Calculated properties

We ran DFT-r2SCAN on an extra Sn atom in amorphous AlN (Fermi level at mid-gap) (remark: not checked against measurements; a learned potential made the glass) and found that its most stable charge state is 1 e.